First-principles data

r2SCAN ΔSCF on r2SCAN+rVV10 geometries run on OH-terminated α-cristobalite SiO2(101) bearing 4.9 single Si–OH groups per square nanometer, Br atom (bonded to Ga; accepting an H bond from O; one of 3 alike) of intact adsorbed GaBr3, coverage 0.61 per nm² (remark: not checked against measurements) finished: Br 3d5/2 core-electron binding energy shift (ΔCEBE) relative to Br bound to Ga in an isolated GaBr3 molecule = -1.16 eV, initial-state term of ΔEB(Br 3d5/2) relative to Br attached to Ga in GaBr3 gas = -0.56 eV, Br 3d5/2 BE shift due to final-state effects, referenced to Br bound to Ga in GaBr3 vapor = -0.60 eV
r2SCAN-D4//ωB97X-D3(BJ) run on the reactant complex of the gas-phase ligand exchange CoCl2 + SiH(CH3)3 → CoHCl + SiCl(CH3)3, quartet (remark: not checked against measurements) finished: H(298 K) − ΣH(free reactants, 298 K) = -61.0 kJ mol⁻¹
PBEsol ΔSCF on r2SCAN+rVV10 geometries run on AlN(10-10) (clean surface), F atom (bonded to C; one of 2 alike) of intact adsorbed CF2, coverage 1.08 per nm² (remark: its lab check passed, but had no case like this; at best metastable, as a reacted form is lower) finished: binding energy Eb of the fluorine 1s level with respect to the vacuum level of the surface without adsorbates (calibrated to one measured line) = 690.76 eV
r2SCAN on r2SCAN+rVV10 geometries run on a free-standing (110) film of 6 cation layers cut from rutile (P42/mnm) TiO2, 2×1 cell, bare, doped with 2 Y for Ti and 1 O vacancy per 38 Å² cell, dopants in the middle layers (remark: not checked against measurements) finished: solution energy (taking up bixbyite Y2O3 and giving off rutile TiO2) = 0.809 eV per Y, absolute difference in vacuum-level step between the doped and undoped films = 0.66 eV
PBEsol run on diffusion of the pair of substitutional Sn and a vacancy on Al sites along the Σ3 (111)[1-10] symmetric tilt grain boundary in CsCl-type IrAl (remark: not checked against measurements) finished: activation energy for migration along [1-10] = 1.82 eV, activation energy for migration along [11-2] = 1.82 eV, lowest-direction migration energy relative to bulk = -0.64 eV, migration barrier in the easiest direction minus the bulk's, plus the segregation energy = -1.01 eV
HSE06 on r2SCAN+rVV10 geometries run on cubic zinc-blende Al0.75Sc0.25N with 4.17% of the cations substituted by Mg and 4.17% by Si, stress-free, one quasi-random Al32Sc12Si2Mg2N48 cell (remark: not checked against measurements) finished: ΔE relative to wurtzite = 115.5 meV per formula unit
TASK run on O vacancy with added S near the interface of amorphous Al2O3 on β-Ga2O3(-201), 1.1 Å into the β-Ga2O3 from interface 1 (remark: one site in one model; the same calculation in HSE06 missed its lab check) finished: ε(+2/0) − E_VBM(β-Ga2O3) = 0.70 eV
r2SCAN+rVV10 run on TiN(100) (clean surface), surface Ti atom (bonded to 5 N and H, and to Si of the adsorbate; 0.1 Å below the adsorbate-free surface's top heavy atom) beside the adsorbed product of the step Si2H6 → SiH3* + SiH3*, coverage 0.86 per nm² (remark: the product may have lower forms) finished: length of the shortest titanium–nitrogen bond = 2.07 Å, max. Ti-N bond distance = 2.14 Å, d_Ti-H = 2.08 Å, interatomic distance of the Ti-Si bond (substrate to adsorbate) = 3.04 Å
rev-vdW-DF2 run on In_Sc in ScSi(010) (Sc termination, depth 2.6 Å), axes c < a < b (remark: run without spin, though it may be magnetic) finished: h_In above the clean-surface top atomic plane = -2.86 Å, displacement Δr of In from its nominal lattice site = 0.24 Å, In–Si nearest-neighbour distance = 2.70 Å, In Bader charge = 0.17 e, maximum host-atom displacement Δr_max = 0.17 Å
LAK on r2SCAN geometries run on amorphous Ga-Zn oxide (Ga:Zn = 1:5), O atom (bonded to 5 Zn at 1.94 to 2.26 Å), defect-free, quenched sample 7 (remark: such values missed their lab check; a learned potential made the glass) finished: ¹⁷O C_Q = 2.27 MHz
RPBE on r2SCAN geometries run on substitutional zinc on an zirconium site in a-ZrB2, mean over sites (remark: not checked against measurements; a learned potential made the glass; only 2 sites gave a value; sites were chosen for an easy hop of the host's atom) finished: migration barrier into a neighboring Zr vacancy = 0.49 eV
RPBE//rev-vdW-DF2 run on reaction Ru(cymene)(tmm)* → Ru(cyclo[C(C(CH3)2)CHCHC(CH3)CHCH])(tmm)* + H* on Ru(0001) precovered with 1.9 tmm per nm², 1.59 nm² cell, cymene: p-cymene, tmm: trimethylenemethane (remark: the barrier may be too high, as the path starts above the reactants' lowest state; it binds differently on the clean surface) finished: ΔΔE_TS (covered − clean, each vs. gas phase) = 2.34 eV
HSE06 run on monoclinic HfO2 [P21/c, no. 14], Si(Hf)–Ti(Hf), charge -1, spin 1/2, about C1 symmetry, nucleus: O with 1 Si at 1.65 Å, 1 Ti at 2.02 Å and 1 Hf at 2.08 Å, 2.02 Å from the atom with the most spin finished: isotropic hyperfine interaction with the oxygen-17 nucleus = 2.71 MHz, ¹⁷O dipolar hyperfine coupling T (A∥ = a_iso + 2T) = -1.17 MHz, oxygen-17 quadrupole coupling constant (QCC) = 2.03 MHz, quadrupole asymmetry parameter = 0.61, net spin within the atom's Voronoi cell = 0.007 electrons, PAW-sphere p spin population of the atom = -0.003 electrons
RPBE//r2SCAN+rVV10 run on (2×1) Si0.5Ge0.5(100) with one hydrogen atom chemisorbed on each atom of the surface dimers, etch step (*Si)GeF3 + HF(g) → *SiH + GeF4(g) (HF breaking the last Ge-Si back bond; once the site has reacted with 2 HF), at the Ge that starts bonded to F at 1.73, F at 1.75, F at 1.75 and Si at 2.39 Å, whose 2.39 Å bond breaks, 1.22 nm² cell (remark: r2SCAN+rVV10 missed its lab check on barriers; one random arrangement of the alloy) finished: activation energy Ea with respect to the adsorbed reactant state = 2.17 eV, ΔETS vs. isolated reactants = 2.03 eV
DD-RSH-CAM run on B1 PbSe, Cr(i) center (remark: a lower state may be missing; a charge may not be stable; a further charge may be stable; this method missed its lab check) finished: maximum stable charge state, q_max = 2 e
rev-vdW-DF2 run on Nb_Si in IrSi(011) (Si termination, depth 1.5 Å), axes b < a < c (remark: this method missed its lab check on pure metals; a whole plane shifted sideways, so it may depend on the slab's size) finished: formation energy of substitutional Nb on the Si site (referenced to the elemental solids) = 1.17 eV
r2SCAN+rVV10 run on wurtzite BeO with Mg on 41.7% of the cation sites, stress-free, one quasi-random Be28Mg20O48 cell, lowest unconstrained path found for polarization reversal in 48 formula units (remark: the saddle is unconfirmed) finished: volume per cation at the transition state = 17.76 Å^3, c/a ratio at the transition state = 1.596, computed bandgap energy (at the transition state) = 5.05 eV
rev-vdW-DF2 run on reaction Zr(CH3)(Cp)* → Zr(CH3)* + (Cp)* on Al-terminated D023-ZrAl3(110) (remark: this method puts whole depositions too far uphill) finished: ΔE of reaction with adsorbates at infinite separation = 1.54 eV
PBEsol run on cation-codoped polar orthorhombic Hf0.5Zr0.5O2 containing Ba (3.12% of cation sites) and W (3.12% of cation sites), stress-free, one quasi-random Hf15Zr15BaWO64 cell, uniform polarization reversal with the polar and spacer layers swapping roles (remark: not checked against measurements) finished: activation barrier for ferroelectric switching = 46.9 meV per formula unit, energy of the polarization-reversed state with respect to the starting state, for a fixed dopant arrangement = 0.3 meV per formula unit, half of the polarisation reversal 2P_s along the c-axis = 52.7 μC cm⁻²
HSE06 on r2SCAN geometries run on amorphous oxide with a metal composition of In:Ga:Zn = 4:1:1, In atom (bonded to 5 O; 3.23 Å from the defect) at an O vacancy with one H 2.9 Å away (charge -1; as H on metal; the missing O was bonded to 3 In and 1 Zn; the metals nearest to the vacant site are In at 1.9 Å, In at 2.1 Å, Zn at 2.2 Å, In at 2.2 Å and In at 3.6 Å) (remark: such values missed their lab check, which had only other elements; a learned potential made the glass; it may ionize in a larger cell; metals trap two of the electrons, and in HSE06 such forms are almost never as stable as charge +1; the sign means little, as η is near 1) finished: ¹¹⁵In quadrupolar coupling constant C_Q = 286 MHz
rev-vdW-DF2 run on elementary step HCOOH* → HCOO* + H* on Rh(111) precovered with 1.3 cyclopentadienyl groups per nm², 1.57 nm² cell (remark: this method missed its lab check on clean surfaces' barriers; the clean surface's cell may differ in width) finished: ΔΔE_TS (covered − clean, each vs. gas phase) = -0.11 eV
LAK on r2SCAN geometries run on amorphous GaZnO_x (Ga/Zn = 1/2), Zn atom (bonded to 4 O; 2.51 Å from the defect) at interstitial H (charge +1; as a hydroxyl; nearest metals Ga at 2.4 Å, Zn at 2.5 Å, Zn at 2.6 Å, Zn at 2.8 Å and Ga at 2.9 Å) (remark: such values missed their lab check; a learned potential made the glass; includes a lasting rearrangement of the glass) finished: ⁶⁷Zn quadrupolar coupling constant C_Q = -25.1 MHz
binary-encounter-Bethe (BEB) theory on G0W0 levels//ωB97X-D3(BJ) run on gaseous InHF, name: fluorohydridoindium (remark: not checked against measurements) finished: total ionization cross section at an incident electron energy of 70 eV = 5.86 Å², total ionization cross section at an incident electron energy of 100 eV = 5.99 Å², total ionization cross section at an incident electron energy of 200 eV = 5.24 Å², total ionization cross section at an incident electron energy of 500 eV = 3.40 Å², total ionization cross section at an incident electron energy of 1000 eV = 2.15 Å²
ωB97M-V/C-PCM//B3LYP-D4 run on the aqueous cleavage of the Si-N bond of SiF2-NH in the ring SiF2NH(SiH2NH)2 (a cluster model of silicon nitride) by water (helped by H3PO4), 3 further explicit waters, etchant at 1 mol/L, associative path (remark: this method missed its lab check; the vibrations don't confirm a saddle) finished: Gibbs free energy of the first transition state (Si-O bond formation) relative to the separated reactants at 25 °C = 43.5 kJ mol⁻¹
RPBE//rev-vdW-DF2 run on the reaction Si3H8* → SiH3SiHSiH3* + H* on Ni/Si-terminated NiSi(111) precovered with 1.9 (Cp) per nm², 1.54 nm² cell (remark: the saddle has no imaginary mode on a rigid slab; getting through the layer probably has a higher barrier; the reactant is unbound in this method, so this means little) finished: activation energy (Ea) relative to the adsorbed reactant state = 0.23 eV
r2SCAN+rVV10 run on β-Si3N4(0001) functionalized with NH2 at 6.0/nm² and NH at 6.0/nm², band of the symmetric N-H stretch of weakly hydrogen-bonded NH2 bonded to Si (2 modes per cell) at the reacting site after the step N-H* + HfI4 → N-HfI3* + HI, 1.5 nm² cell (remark: not checked against measurements; the product may have lower forms) finished: absolute IR intensity A per cell (E-field perpendicular to the surface) = 39 km/mol
PBEsol ΔSCF on HSE06 geometries run on film of SiO2 on (001) Si0.75Ge0.25 fully strained to Si, Si atom (bonded to 2 Si at 2.34 to 2.36 Å and 1 Ge at 2.49 Å; 2.1 Å from the defect's centre; 7.8 Å into the Si0.75Ge0.25 from the interface) at a Si vacancy (charge -1; spin moment 1 μB; 8.9 Å into the Si0.75Ge0.25 from the interface) in a stack (remark: atoms' shifts narrowly missed their lab check; one small model of the interface; the alloy is an ordered stand-in; the mean of any spin-split line; the frozen core made Si's shifts 12% too large in test molecules) finished: change in the same atom's Si 2p binding energy on introducing the defect = -0.53 eV
r2SCAN+rVV10 + harmonic transition-state theory on rescaled r2SCAN geometries and vibrations run on Mo-Al compound Mo3Al [Pm-3n, no. 223], C(i) diffusion, under 1 bar each of CH4 and H2, as if the solution stayed dilute and no compound formed (remark: not checked against measurements) finished: base-10 logarithm of the permeability in atoms per meter per second at 100 °C = -27.0, base-10 logarithm of the permeability in atoms per meter per second at 400 °C = -2.5, base-10 logarithm of the permeability in atoms per meter per second at 800 °C = 9.1
r2SCAN+rVV10 run on shorted capacitor of tetragonal (P4mm) PbTiO3 (001) on SrO-ended SrRuO3(001) and under Ir(001), 17 cation planes thick, ending in TiO2, cubic perovskite SrRuO3 and fcc Ir strained to fit the film, abrupt single-domain model, polarized away from the top interface, at the interface that the polarization points toward (remark: not checked against measurements) finished: 2D density of Ti(film)···O(electrode) close contacts = 6.6 per nm², length of the shortest contact between titanium in the film and oxygen in the electrode = 1.80 Å, mean separation of film Ti and electrode O atoms in contact across the interface = 1.80 Å, 2D density of O(film)···Sr(electrode) close contacts = 26.6 per nm², length of the shortest contact between oxygen in the film and strontium in the electrode = 2.99 Å, mean separation of film O and electrode Sr atoms in contact across the interface = 2.99 Å
PBEsol ΔSCF on HSE06 geometries run on a-HfO2/a-SiO2 stack, O atom (bonded to 1 H at 0.98 Å, 1 Si at 1.66 Å and 1 Hf at 2.35 Å; bonded to the added H; 0.7 Å into the amorphous SiO2 from the interface) at interstitial H (charge +1; 0.9 Å into the amorphous SiO2 from the interface) in a stack (remark: atoms' shifts narrowly missed their lab check; one small model of the interface; includes this model's interface dipole) finished: O 1s XPS peak shift toward higher binding energy from the average position inside the amorphous HfO2 before the defect is introduced = 2.87 eV, initial-state O 1s CLS vs. the mean line of the defect-free a-HfO2 interior = 1.49 eV, final-state contribution to the O 1s core-level shift relative to the mean line inside defect-free amorphous HfO2 = 1.38 eV
ωB97M-V/SMD//B3LYP-D4 run on silicon–carbon bond rupture by F⁻ together with NH4⁺ in water for the Si(OH)F2–CH3 cluster representing a low-k organosilicate, 3 further explicit waters, etchant at 1 mol/L, its parts already together, associative path (remark: this method missed its lab check) finished: electronic energy of the entrance-channel complex relative to the separated-reactant asymptote = -39.4 kJ mol⁻¹, electronic energy of the first transition state (Si-F bond formation) relative to the separated reactants = -34.8 kJ mol⁻¹, relative electronic energy of the first intermediate (adduct, separated reactants = 0) = -58.4 kJ mol⁻¹, electronic energy of the second transition state relative to the separated reactants (Si-O forms and 2 H transfers) = 55.4 kJ/mol, electronic energy of the second intermediate (adduct) relative to the isolated reactants = 49.5 kJ mol⁻¹, ΔEel for separated reactants → TS3 (2 H transferred) = 57.0 kJ mol⁻¹
G0W0@ωB97X-D3(BJ)//ωB97X-D3(BJ) run on gaseous TiF2(NH3), name: amminedifluorotitanium (remark: not checked against measurements) finished: ionization energy of occupied level 1, counted from the highest, degenerate levels grouped = 6.3 eV, ionization energy of occupied level 2, counted from the highest, degenerate levels grouped = 6.9 eV, ionization energy of occupied level 3, counted from the highest, degenerate levels grouped = 13.2 eV, ionization energy of occupied level 4, counted from the highest, degenerate levels grouped = 13.5 eV, ionization energy of occupied level 5, counted from the highest, degenerate levels grouped = 14.1 eV, ionization energy of occupied level 6, counted from the highest, degenerate levels grouped = 14.4 eV